Calculated properties

| Formula | System | Method | Mean N–Mo distance (defect N to 2 Mo neighbours) [angstrom] |
|---|---|---|---|
| 2H-MoS2 | Nb–N defect pair (Nb_Mo–N_S), 2H phase, experimental lattice parameters, -1 charge state, Cs symmetry | PBEsol | 1.998 |